Calculated properties

rhombohedral Sn₂Cu₂Mg₂Sr in R3̄m, no. 166, (101̄1) facet, 11.5 Å slab by DFT (r2SCAN) -> computed band gap 0.0 eV
CrIrGa2 in Fm-3m by hybrid DFT (HSE06) -> computed band gap 0.0 eV